First-principles data

Calculations on SnPbCa2F8 (space group No. 99) with r2SCAN+rVV10 (remark: doubtful: it includes the strain energy of another functional's geometry) yield an enthalpy of formation of -3.30 eV atom⁻¹.
With PET-OMat-S (machine-learned potential), we obtain for Pt2NbS6 (space group No. 12) (remark: doubtful: it includes the strain energy of another functional's geometry) an enthalpy of formation of -0.46 eV atom⁻¹.
With r2SCAN+rVV10, we obtain for Ag7InSe4 (space group No. 12) (remark: doubtful: it includes the strain energy of another functional's geometry) an enthalpy of formation of -0.05 eV atom⁻¹.
Calculations on Al6NbTa (space group No. 12) (C2/m-ordered, unlike-pair fraction 83%) with MACE-MPA-0 (machine-learned potential) yield an enthalpy of formation of -0.39 eV atom⁻¹.
With PBEsol, we obtain for Nb2PbCaO6 (space group No. 123) an enthalpy of formation of -2.46 eV atom⁻¹.
With PBE, we obtain for AlCuCoTi (space group No. 99) an enthalpy of formation of -0.36 eV atom⁻¹.
With LAK, we obtain for ReMoW2S8 (space group No. 156) (remark: doubtful: it includes the strain energy of another functional's geometry) an enthalpy of formation of -0.72 eV atom⁻¹.
With RPBE, we obtain for BaRbI3 (space group No. 62) (remark: doubtful: it includes the strain energy of another functional's geometry) an enthalpy of formation of -1.67 eV atom⁻¹.
As measured, AlN (hexagonal, P63mc) has a formation enthalpy of -318.6 kJ/mol. Calculations on AlN (space group No. 205) with LDA yield an enthalpy of formation of -1.29 eV atom⁻¹.
Calculations on ZrTi4N5 (space group R-3m) with MACE-MPA-0 (machine-learned potential) yield an enthalpy of formation of -1.74 eV atom⁻¹.
Calculations on Ta2SrLi2Te7 (space group No. 139) with r2SCAN yield an enthalpy of formation of -0.55 eV atom⁻¹.
Calculations on Ni2Fe (space group No. 65) with SevenNet-0 (machine-learned potential) yield an enthalpy of formation of -0.04 eV atom⁻¹.
With PBEsol, we obtain for Mn2CdTe3 (space group No. 164) (remark: doubtful: it includes the strain energy of another functional's geometry) an enthalpy of formation of -0.03 eV atom⁻¹.
Calculations on Mo2VWO8 (space group No. 47) with PBEsol (remark: doubtful: it includes the strain energy of another functional's geometry) yield an enthalpy of formation of -2.07 eV atom⁻¹.
Calculations on VTi2WS8 (space group No. 35) with LDA yield an enthalpy of formation of -1.25 eV atom⁻¹.
With SevenNet-l3i5 (machine-learned potential), we obtain for AlInAsP (space group No. 160) an enthalpy of formation of -0.37 eV atom⁻¹.